DFT results

Calculations on CuCd₆InO₈ (P-42m, no. 111) with DFT-LDA yield a density of states within about 0.4 eV of the Fermi level of 0.329 states/eV per atom, a spin polarisation near the Fermi level of -28.17 % and a largest spin moment on one atom of 0.276 μB.